Calculated properties

Calculations on a substrate-free Hf0.5Zr0.5O2 film with a thickness of 8 cation layers, cut parallel to the (100) plane of the polar Pca21 crystal (polar axis along c, alternating Hf and Zr planes, 2 H2O adsorbed per 26 Å² surface cell on each side) with r2SCAN+rVV10 (remark: not checked against measurements) yield a polar displacement in the film's middle as a share of the bulk's (along the bulk's direction) of 98 %, a polar displacement of the cations relative to the anions in the film's middle (in-plane magnitude) of 0.282 Å and a polar displacement of the cations relative to the anions in the film's middle (toward the positive face) of 0.006 Å. Calculations on a substrate-free HfO2 film with a thickness of 8 cation layers, cut parallel to the (011) plane of the polar Pca21 crystal (polar axis ∥ c, 1 O removed and 1 NH put in instead at each surface of a 37 Å² cell) with r2SCAN+rVV10 (remark: not checked against measurements; it may have no barrier to the lower form; only metastable) yield a polar displacement in the film's middle as a share of the bulk's (along the bulk's direction) of 50 %, a polar displacement of the cations relative to the anions in the film's middle (in-plane magnitude) of 0.147 Å and a polar displacement of the cations relative to the anions in the film's middle (toward the positive face) of 0.061 Å. With r2SCAN+rVV10, we obtain for a free-standing (100) film of 6 cation layers cut from polar orthorhombic (Pca21) ZrO2 (polar axis c, with 1 HCl taken up on each face per 26 Å² cell) (remark: not checked against measurements) a polar displacement in the film's middle as a share of the bulk's (along the bulk's direction) of 91 %, a polar displacement of the cations relative to the anions in the film's middle (in-plane magnitude) of 0.264 Å and a polar displacement of the cations relative to the anions in the film's middle (out-of-plane magnitude) of 0.000 Å. With r2SCAN+rVV10, we obtain for a free-standing (10-10) film of 7 cation layers cut from wurtzite (P63mc) AlN (bare) (remark: not checked against measurements) a polar displacement in the film's middle as a share of the bulk's (along the bulk's direction) of 100 %, a polar displacement of the cations relative to the anions in the film's middle (in-plane magnitude) of 0.590 Å and a polar displacement of the cations relative to the anions in the film's middle (out-of-plane magnitude) of 0.000 Å.